AsGaInN (P3m1) / GGA-PBEsol / lowest optical phonon at the zone centre (negative if imaginary): 39.52 cm⁻¹